Crystal, Space group, Case, Method, Remark, "W-rich equilibrium activation enthalpy of diffusion via V_W, with its most stable site as the zero of energy [eV]", "Equilibrium E_a for W-vacancy-assisted diffusion from the ground-state site, C-rich [eV]"
trigonal W2C, #162, "cadmium impurity atoms dissolved, chemical-potential range limited by precipitation of the pure elements or by vacancies forming spontaneously, without other compounds as competing phases", optB86b-vdW on r²SCAN geometries, the same calculation in r2SCAN missed its lab check, 4.57, 4.49